formula; space group; case; functional; remark; result
ReB3; R-3m; -; r²SCAN; -; volume 9 Å³ per atom
Ba5Zn6; P-6m2; -; HSE; -; "density of states within about 0.4 eV of the Fermi level 0.744 states/eV per atom; shear modulus (Hill average) 10.04 GPa; Young's modulus (Hill average) 26.04 GPa; elastic constant C11 33.28 GPa; elastic constant C12 17.37 GPa; elastic constant C13 13.14 GPa"
AuAgAl2O4; P-6m2; -; GGA-PBEsol; -; volume 11 Å³ per atom
Pb5S3SeTe; R3m; -; r²SCAN; -; volume 29 Å³ per atom
HfSHCl; R3m; -; mTASK; -; computed smallest direct gap 3.625 eV
MnRaSO6; P312; at 6 gigapascals; r²SCAN; -; net moment 0.3 μB per atom
C16H10ZnN4O2; P-1; uniaxially strained by -1.2% along [100]; HSE06+D3; -; "lattice constant a 3.818 Å; lattice constant b 8.462 Å; lattice constant c 10.46 Å; density 1.794 g/cm³; mean distance to the nearest neighbour 1.195 Å; shortest distance from H to its first shell of neighbours 1.081 Å"
TeO2; C2/c; +4.5% shear strain between [100] and [010]; rev-vdW-DF2; -; "hole mass (harmonic mean over directions) 1.046 m_e; energy relative to the unstrained cell 1.942 meV/atom; shear stress 0.855 GPa"
S; P3_221; (11-20) in-plane biaxial strain of +1.5%; GW (G0W0 from r2SCAN); -; computed smallest direct gap 4.073 eV
C2H4FNS; P-1; at 2 gigapascals; DFT-LDA; doubtful: this method may have relaxed the cell to another structure than the given one; volume 9 Å³ per atom
Al2TiSr3O9; P-3m1; -; r²SCAN; -; "lattice constant a 5.423 Å; lattice constant c 6.651 Å; density 4.987 g/cm³; mean distance to the nearest neighbour 2.065 Å; shortest distance from Sr to its first shell of neighbours 2.701 Å; longest distance from Sr to its first shell of neighbours 2.732 Å"
Te3P4; R-3m; -; rev-vdW-DF2; doubtful; density of states within about 0.4 eV of the Fermi level 0.263 states/eV per atom
Ru6SiSb; P4/mmm; -; GGA-PBEsol; -; "density 11.19 g/cm³; mean distance to the nearest neighbour 2.621 Å; lattice constant a 3.927 Å; lattice constant c 7.279 Å; mean distance from the Ru site to its 12 nearest neighbours 2.712 Å"
In2Au4SbAs; I4/mmm; -; AM05; doubtful; density of states within about 0.2 eV of the Fermi level 0.440 states/eV per atom
COS; R3m; -; GW (G0W0 from r2SCAN); -; computed smallest direct gap 9.111 eV
Cs2TeCl4Br2; I4/mmm; -; DFT-LDA; -; energy of formation -1.5 eV per atom